DFT results

* Cs2SrF4 (I4/mmm), -0.5% biaxial strain in the (001) plane: PBEsol lowest q = 0 optical phonon frequency ν_opt (minus sign if imaginary) 16.04 cm⁻¹, average electronic part of the relative permittivity 2.294, isotropically averaged refractive index n(λ → ∞) 1.514, linear birefringence (e-ray index minus o-ray index) 0.018
* PdAuNiSn2 (P3m1, trigonal): HSE06 lowest q = 0 optical phonon frequency ν_opt (minus sign if imaginary) 60.93 cm⁻¹
* ZrTiCo2Cu2In2 (P-4m2), +1.6% biaxial strain in the (110) plane, other dimensions held: PBEsol lowest q = 0 optical phonon frequency ν_opt (minus sign if imaginary) 56.42 cm⁻¹
* BiAlO3 (P4mm, tetragonal), 5 GPa: PET-MAD-S 1.6 (machine-learned potential) volume per atom 11 Å3/atom